When VMg₃₀CuO₃₂ (Pmmm) is calculated with r2SCAN+U, the distance to the convex hull is 30 meV/atom and the crystal density is 3.76 g/cm³.